Calculated properties

compound, space group, theory, ΔHf [eV atom⁻¹]
Ca3Zn2Sn, Cmmm, DFT-r2SCAN, -0.40
Tl3UNp2S6, C2/m, r2SCAN+rVV10, -1.44
La3IrAu2, C2/m, DFT-r2SCAN, -0.86
Ca2MgPd4Sn3, P-4m2, DFT-r2SCAN, -0.71
La2Mg3Cu2, C2/m, DFT-r2SCAN, -0.14
Cs3NpS4, Cmmm, r2SCAN+rVV10, -1.49
Y3Cu2Ga, P4/mmm, DFT-r2SCAN, -0.37
(ClF)(Cl2)2, Cm, r2SCAN+rVV10, -0.27